Calculated properties

Q: What does vdW-DF3-opt1 give for a Sn-for-Ta substitution (7-fold site) in B₄Ta₃ (Immm) (1/15 substitution)?
A: The DOS within ~0.4 eV of E_F is 0.274 states/eV per atom.

Task: estimate the DFT-r2SCAN result for a neutral Rh vacancy (site 4 of 4) in La₃Rh₈Sr (R3m) (36-atom simulation cell).
Answer: DOS within ~0.4 eV of E_F 0.702 states/eV per atom

Q: What does HISS give for gamma-O₅Ti₃ (C2/c)?
A: The DOS within ~0.4 eV of E_F is 0.055 states/eV per atom.

Task: estimate the DFT-PBEsol result for Hg substituting for In (next to 4 Hf, 4 In and 4 Mg) in MgHf2In3 (P4/mmm) (16.7% Hg).
Answer: DOS within ~0.4 eV of E_F 0.533 states/eV per atom

Task: estimate the DFT (LDA) result for a Ge-for-Si substitution in CMo₂Si₂Y (P4/mmm) (1/16 substitution).
Answer: DOS within ~0.4 eV of E_F 0.550 states/eV per atom

Q: What does DFT-HSE06 give for a Li-for-Ni substitution in IrNbNiZn (I4̄m2) (1/8 substitution) (remark: doubtful: the average over energy may be far from the value at the Fermi level itself, and can even change the other way)?
A: The DOS within ~0.4 eV of E_F is 0.266 states/eV per atom.

Q: What does DFT-r2SCAN give for MgNSc₃ (Pm3̄m)?
A: The DOS within ~0.4 eV of E_F is 0.780 states/eV per atom.

Q: What does DFT-PBEsol give for a Zn-for-In substitution in AgInSe₂ (R3̄m) (1/7 substitution)?
A: The DOS within ~0.4 eV of E_F is 0.401 states/eV per atom.

Task: estimate the r2SCAN+rVV10 result for FeMnO₆Sr₂ (P4/mmm).
Answer: DOS within ~0.4 eV of E_F 0.114 states/eV per atom, DOS spin polarization near E_F 42.06 % and maximum site-projected spin moment 3.251 μB

Q: What does r2SCAN+D3(BJ)-ATM give for a Zr-for-Ca substitution in Ca₃RhSr (R3̄m) (1/21 substitution)?
A: The DOS within ~0.4 eV of E_F is 0.722 states/eV per atom.

Task: estimate the DFT-HSE06 result for a Be-for-Si substitution in C54 Si₂Ti (Fddd) (1/24 substitution).
Answer: DOS within ~0.4 eV of E_F 0.315 states/eV per atom

Q: What does DFT-r2SCAN give for Co₆Cu₃Ni (P3m1)?
A: The DOS within ~0.4 eV of E_F is 0.724 states/eV per atom, the DOS spin polarization near E_F is -61.52 % and the maximum site-projected spin moment is 1.899 μB.

Task: estimate the DFT-PBEsol result for a Nb-for-Ta substitution in HfSi₆TaZr (P2) (1/4 substitution).
Answer: DOS within ~0.4 eV of E_F 0.286 states/eV per atom

Q: What does DFT-r2SCAN give for O substituting for N in ScZrN (P3m1) (1 in 9)?
A: The DOS within ~0.4 eV of E_F is 0.706 states/eV per atom.

Task: estimate the AM05 result for Mg₂Pd₉Ti (P4/mmm).
Answer: DOS within ~0.4 eV of E_F 0.850 states/eV per atom

Q: What does DFT-PBEsol give for C₄MoSi₃ (Pmm2)?
A: The DOS within ~0.4 eV of E_F is 0.314 states/eV per atom.